DFT results

Compound & Space group & System & Method & Remark & Result \\
\hline
tetragonal MgBeSi2As4 & I-4 & - & HSE06 & - & calculated smallest direct gap 1.804 eV; hole mass (harmonic mean over directions) 0.265 m_e \\
LaInS2 & R-3m & - & LDA & - & calculated band gap 1.55 eV \\
tetragonal Hf3VNi4 & P4/mmm & - & r²SCAN & doubtful & formation energy -0.29 eV/atom \\
1T-PdSe2 & P-3m1 & - & HSE06+D3(BJ) & - & formation energy -0.34 eV/atom \\
orthorhombic HfO3 & Cmcm & (010) plane strained biaxially by -0.5% & optB88-vdW & doubtful & hole mass (harmonic mean over directions) 3.211 m_e \\
Mg2Cd2HgTe5 & Cm & -2% biaxial strain in the (001) plane & PBEsol & - & electron effective mass 0.09 m_e \\
rhombohedral Sn7SSe5Te & R3m & - & PBEsol & doubtful: the gap is so narrow that the bands may be inverted & hole mass (harmonic mean over directions) 0.133 m_e \\
rhombohedral PoSe2 & R-3m & ε_[1-100] = +3%, uniaxial & M06-2X & - & calculated band gap 2.84 eV \\
tetragonal BaRu2SbP & I4mm & - & HSE06 & - & elastic constant C33 75.42 GPa; elastic constant C44 35.76 GPa; Poisson's ratio (Hill average) 0.266; longitudinal speed of sound in a polycrystal 4.292 km/s; transverse speed of sound in a polycrystal 2.425 km/s; elastic Debye temperature 286.3 K \\
cubic TaPd7 & Fm-3m & - & revTPSS & - & density of states within about 0.2 eV of the Fermi level 0.838 states/eV per atom \\
tetragonal FePt3Cd2 & P4/mmm & - & PBEsol & - & bulk modulus 182 GPa \\
tetragonal MgAu4Sb2 & P42/mnm & - & HSE06 & doubtful: it includes the strain energy of another functional's geometry & formation energy -0.08 eV/atom \\
orthorhombic CoAl2SO8 & Cmmm & (001) plane strained biaxially by +0.8% & r²SCAN & - & calculated band gap 0.19 eV \\
cubic ErNiSb & F-43m & keeping the ErNiBi lattice & PBEsol & - & density of states within about 0.2 eV of the Fermi level 2.710 states/eV per atom; mean Fermi velocity 0.554 10⁵ m/s; spin polarisation near the Fermi level -91.78 %; shear modulus (Hill average) 42.91 GPa; Young's modulus (Hill average) 106.3 GPa; elastic constant C11 145.3 GPa \\
cubic HfFe2Ge & Fm-3m & - & vdW-DF & without LO-TO splitting & highest zone-center phonon 265 cm-1 \\
Ge2SnSiP4 & I-4 & - & PBEsol & doubtful: it relaxed to a cell whose proportions differ from the given one's by over 8% & density of states within about 0.2 eV of the Fermi level 0.351 states/eV per atom \\
tetragonal PbZnSe2 & I-42d & - & evGW0@r2SCAN & - & calculated smallest direct gap 1.572 eV \\
rhombohedral In3S4 & R-3m & - & r2SCAN+rVV10 & - & density of states within about 0.2 eV of the Fermi level 0.144 states/eV per atom \\
orthorhombic Mg2PtSn & Cmc21 & - & MACE-MPA-0 (machine-learned potential) & - & lowest optical phonon at the zone centre (negative if imaginary) 53.60 cm⁻¹ \\
rhombohedral Sc5AlGaN7 & R3m & - & PBEsol & - & volume 10.5 Å³/atom \\
trigonal Nb3WAl2B2 & P3m1 & - & HSE06 & - & density of states within about 0.2 eV of the Fermi level 0.316 states/eV per atom \\
cubic Ti4Co3IrSb4 & P-43m & - & evGW0@r2SCAN & - & calculated band gap 1.29 eV \\
tetragonal ordered Zn0.5Cd0.5Te & P-4m2 & ε_[110] = -1.5%, uniaxial & r2SCAN-L & - & calculated smallest direct gap 1.191 eV \\
Cd2WMoN4 & P-6m2 & - & HSE06 & - & density of states within about 0.2 eV of the Fermi level 0.065 states/eV per atom \\
tetragonal HfTiNbPb & P4mm & - & PBEsol & - & calculated band gap 0.00 eV \\
C3I3N3 & R-3c & at 1.5 GPa & r2SCAN+D3(BJ) & - & electron effective mass 1.05 m_e \\
tetragonal Bi2FeScO6 & P4/mmm & - & AM05 & - & spin polarisation near the Fermi level -82.64 % \\
rhombohedral Ga3In4As4Sb3 & R3m & - & PBEsol & - & volume 28.4 Å³/atom \\
monoclinic HfSn2Te6 & C2/m & - & HSE06+D3(BJ) & doubtful & density of states within about 0.2 eV of the Fermi level 0.283 states/eV per atom \\
MgTlO6Cl & P312 & - & PBEsol & doubtful: two programs disagree under PBEsol & volume 11.0 Å³/atom \\
BiGa2AlN4 & Aem2 & - & MACE-MPA-0 (machine-learned potential) & - & volume 13.3 Å³/atom \\
tetragonal Ti5WRu4 & P4/mmm & - & WC & - & density of states within about 0.2 eV of the Fermi level 0.465 states/eV per atom \\